First-principles data

With r2SCAN, we obtain for LaIr2AlB (space group Cmcm) an electrons per atom (filled shells, Al 3p) of 2.2, a band centre from the Fermi level (filled shells, Al 3p) of -3.20 eV, an electrons per atom (filled shells, B 2p) of 2.3 and a band centre from the Fermi level (filled shells, B 2p) of -3.55 eV. With r2SCAN, we obtain for TlPdF4 (space group C2/c) a net magnetic moment of 0.00 μB per atom. Calculations on MgTeF6 (space group R-3) with r2SCAN yield an electron density of states mass of 2.0 m_e, an effective density of conduction states at 300 K of 7.1e+19 per cm³, a distance to the next conduction band of 0.52 eV, a hole mass of 6.5 m_e, a hole density of states mass of 18 m_e and an effective density of valence states at 300 K of 1.9e+21 per cm³. Calculations on KCaF3 (space group Pm-3m) with r2SCAN + spin-orbit coupling yield a valence split off energy of 0.031 eV, a valence spin splitting of 0.00 meV, a valence spin splitting coefficient α of 0.00 eV Å, a conduction spin splitting of 0.00 meV and a conduction spin splitting coefficient α of 0.00 eV Å. With r2SCAN+rVV10 shifted to the HSE06 gap, we obtain for ZrSn2Br8 (space group C2/m) an onset of direct absorption at 1 per μm of 3.01 eV, a calculated onset above band gap of 0.16 eV, an onset of direct absorption at 10 per μm of 3.05 eV, a direct absorption at 589 nm of 0.00 per μm and an efficiency of an ideal solar cell 0.5 μm thick by direct absorption of 4.2 %. With r2SCAN, we obtain for Ni15CuSn4 (space group P4/mmm) a volume of 12.2 Å³ per atom. With r2SCAN, we obtain for Ni5Al2Ge (space group I4/mmm) a resistivity times mean free path along worst axis of 15.1 ×10⁻¹⁶ Ω m². With r2SCAN, we obtain for Er3Si3O10F (space group P21/c) a hole mass (along b) of 2.8 m_e and a hole mass (at 13° from [10−1]) of 21 m_e. Calculations on AlPSe4 (space group I222) with r2SCAN+rVV10 yield a field gradient Vzz (Se) of 44.5 ×10²¹ V/m² and a field gradient's asymmetry (Se) of 0.56. With r2SCAN+rVV10 shifted to the HSE06 gap, we obtain for C17H16HgO2S2 (space group P21) a refractive index at 589 nm (at 36° from a) of 2.03, a refractive index at 589 nm (along b) of 2.09 and a refractive index at 589 nm (at 33° from c) of 2.15. Calculations on C10H10Cl2N6O2Zn (space group P21/m) with r2SCAN+rVV10 yield a quadrupole coupling size (O) of 8.51 MHz and a highest NQR line (O) of 2.46 MHz. With r2SCAN shifted to the HSE06 gap, we obtain for CaZnO2 (space group Pna21) a refractive index at long wavelengths of 1.82, an electronic permittivity of 3.32, a refractive index at 589 nm of 1.86, a birefringence at long wavelengths of 0.040, a birefringence at 589 nm of 0.043 and a Abbe number of 29. With r2SCAN+rVV10, we obtain for Ba5Ga4Te4S7 (space group Imm2) a calculated band gap of 1.44 eV. With r2SCAN+rVV10, we obtain for Fr2ZrS3 (space group Cmcm) a mean Bader basin volume (Fr) of 43.1 Å³, a mean Bader basin volume (Zr) of 13.8 Å³ and a mean Bader basin volume (S) of 35.5 Å³. Calculations on Co4Ni15Pd (space group P4/mmm) with r2SCAN yield a magnetisation of 1.04 T and a spin polarisation at Fermi level of -73 %. Calculations on Rb2PbMgF6 (space group Fm-3m) with r2SCAN shifted to the HSE06 gap yield an onset of direct absorption at 10 per μm of 6.77 eV, a direct absorption at 589 nm of 0.00 per μm and an efficiency of an ideal solar cell 0.5 μm thick by direct absorption of 0.0 %.